Calculated properties

Ta3B2, (101)-oriented film, thickness ~9 Å, Hf replacing the outermost Ta atoms by HSE06 -> work function 3.54 eV
BeZnS2 [Pna21], Sb substituting for Zn, 1 in 8 by HSE06 -> substitution energy 4.15 eV
CdMg2Zn2O5 [C2, No. 5] by Hartree-Fock -> onset of strong absorption (10 per μm) 11.31 eV, reflectance at 589 nm 3.955 %, refractive index at 589 nm 1.496, extinction coefficient at 589 nm 0.000, refractive index at 193 nm 1.549, extinction coefficient at 193 nm 0.000
PtInGa [F-43m, No. 216] by r²SCAN -> volume 19.8 Å³/atom
Cs3NbO8 [I-42m, No. 121], neutral vacancy on the Cs sublattice (VCs) (8-fold site), 24-atom simulation cell by GAM -> net spin moment of the cell 1 μB, largest spin moment on one atom 0.101 μB
Zr6CO [R32], neutral N interstitial, 32-atom cell by r²SCAN -> density of states within about 0.4 eV of the Fermi level 0.741 states/eV per atom
TiRu2Ni3Al4(110) [P4mm, No. 99], d_slab = 6.3 Å by HSE06 (remark: doubtful: it includes the strain energy of another functional's geometry) -> surface energy 2.08 J/m2
Nb3TeI7 [P3m1], sheet, 2 layers by rev-vdW-DF2 (remark: doubtful) -> ionization energy 4.32 eV
Sc3InC [R-3m, No. 166], C-site B (BC), sublattice concentration 1/7 by HSE06 -> density of states within about 0.4 eV of the Fermi level 0.276 states/eV per atom
Sr2LaMn2O7 [I4mm, No. 107], neutral vacancy on the O sublattice (VO) (site 4 of 5), pure-element reservoirs, 48-atom supercell by WC (remark: doubtful: it includes the strain energy of another functional's geometry) -> defect formation energy 3.74 eV
NbPd4(100) [I4/m, No. 87], d_slab = 15.6 Å by r²SCAN+rVV10 -> surface energy 2.46 J/m2
Nb3Ru [P4/mmm, No. 123], Nb-site Sc (ScNb) (next to 8 Nb), sublattice concentration 1/24 by r²SCAN -> density of states within about 0.4 eV of the Fermi level 0.617 states/eV per atom
Zr2Ti3NbN6 [Pmm2, No. 25], neutral vacancy on the Zr sublattice (VZr) (site 2 of 2), pure-element reservoirs, 48-atom supercell by r²SCAN+D3(BJ)-ATM -> defect formation energy 3.32 eV
Li2RaGeSe4 [I-42m], (100) surface, 10.5 Å film by N12-SX -> calculated band gap 2.72 eV
Nb5Si3 [P63/mcm], Pt substituting for Si, 8.33% Pt by SOGGA -> density of states within about 0.4 eV of the Fermi level 0.699 states/eV per atom
GaAl5As3Sb3 [P3m1, No. 156], As-site Se (SeAs) (next to 3 Al and 1 Ga), sublattice concentration 1/12 by r²SCAN+rVV10 (remark: doubtful: it includes the strain energy of another functional's geometry) -> substitution energy 0.33 eV
HfNAt, N-site C (CN) in a sheet, sublattice concentration 1/8 by LDA (remark: doubtful) -> work function 5.31 eV
AgAlS2 [P3m1], As substituting for Ag, 1 in 9 by BEEF-vdW (remark: doubtful: it includes the strain energy of another functional's geometry) -> substitution energy 1.51 eV
NbCl3Br [C2/m, No. 12], neutral interstitial Br (Br_i), 30-atom simulation cell by r²SCAN+D3(BJ) -> largest shift of a host atom 1.909 Å
AuAg15In4 [P4/mmm, No. 123], neutral vacancy on the Ag sublattice (VAg) (site 5 of 6), pure-element reservoirs, 40-atom supercell by r²SCAN -> defect formation energy 0.67 eV
TaV3Te8 [R-3m, No. 166], nanosheet, layer number N = 1 by TM -> net moment 0.32 μB/atom
BaAg2Al2 [P4/nmm] by PBEsol -> bulk modulus 58 GPa
C11b MoGe2, Mo-site Ta (TaMo), sublattice concentration 1/9 by PBEsol -> substitution energy 0.01 eV
Ag2SeO4 [Fddd, No. 70], Ag-site Zn (ZnAg), sublattice concentration 1/8 by HSE06 -> calculated widest gap near the Fermi level 1.590 eV, calculated gap between filled and empty levels 0.000 eV
HfZrMoRh [F-43m, No. 216], neutral vacancy on the Zr sublattice (VZr), 32-atom simulation cell by r²SCAN -> mean outward shift of the defect site's first shell of neighbours -0.040 Å, largest shift of a host atom 0.119 Å
CuIn4 [P4/nbm] by MACE-MPA-0 (machine-learned potential) -> shear modulus (Hill average) 6.57 GPa, Young's modulus (Hill average) 18.73 GPa, Poisson's ratio (Hill average) 0.425, longitudinal speed of sound in a polycrystal 2.636 km/s, transverse speed of sound in a polycrystal 0.951 km/s, elastic Debye temperature 111.6 K
VCr3Fe10 [Amm2, No. 38] by PBEsol+DMFT -> largest lasting moment of a d shell in the paramagnet 1.948 μB, largest instantaneous moment of a d shell 2.413 μB
delafossite CuGaO2 [R-3m], Re substituting for Ga, 25% Re by LDA -> calculated gap between filled and empty levels 0.000 eV
Mo3SnS6Se2 [P3m1, No. 156], S-site P (PS) (site 2 of 6), sublattice concentration 1/18 by LDA -> density of states within about 0.4 eV of the Fermi level 0.141 states/eV per atom
Zr5Si4 [P6_3/mcm, No. 193], neutral vacancy on the Zr sublattice (VZr) (7-fold site), Si-rich environment, 36 atoms per supercell by MACE-MPA-0 (machine-learned potential) -> defect formation energy 1.57 eV
InNbO4 [P2/c], Mo substituting for Nb, 1 in 4 by r²SCAN+D3(BJ)-ATM -> net spin moment of the cell 1 μB
Sc2ZrS3 [P6_3/mmc, No. 194], neutral interstitial Sc (Sc_i), pure-element reservoirs, 36-atom supercell by vdW-DF-C09 (remark: doubtful: it includes the strain energy of another functional's geometry) -> defect formation energy 3.37 eV